Computed values

Compound & Space group & System & Functional & Remark & Result \\
\hline
CdZnO₂ & P4̄m2 & p-type transport & r²SCAN + SOC & The undoped crystal's own electrons and holes change the coefficient by 10 μV/K or more up to 10¹⁹ per cm³ at 600 K and up to 10²⁰ at 900 K, and the second set's often at heavier doping and lower temperature too. Those values, of which some even have their sign reversed, hang on the gap, and on giving electrons and holes the same relaxation time. r2SCAN usually makes a gap too narrow. HSE06 gives these bands a gap of 1.44 eV & Seebeck coefficient α for a doping density of 1e+18/cm³ at 600 K -156 uV/K; Seebeck coefficient α for a doping density of 1e+19/cm³ at 600 K 443 uV/K; Seebeck coefficient α for a doping density of 1e+20/cm³ at 600 K 342 uV/K; Seebeck coefficient α for a doping density of 1e+21/cm³ at 600 K 174 uV/K \\
Ca₃Si₂P₄ & P2₁/c & - & DFT-r2SCAN & - & distance to the convex hull 0.0 meV per atom; crystal binding energy relative to isolated atoms 4.28 eV atom⁻¹; calculated density 2.53 g/cc \\
RhSbS & Pca2₁ & at a temperature of 600 K & DFT-r2SCAN & - & median free path ℓ of the phonons that carry heat 62 nm; median group velocity of heat-carrying phonons 2.9 km s⁻¹; median relaxation time τ of the heat carriers 17 ps \\
NiFeTeO6 & P42nm & at 300 K & r²SCAN+U & - & κ_L along a in a single 100 nm grain 8.2 W/(m·K); b-axis lattice thermal conductivity of a single 100 nm grain 8.2 W/(m·K); lattice thermal conductivity along the c axis within a single 100 nm grain 8.9 W/(m·K) \\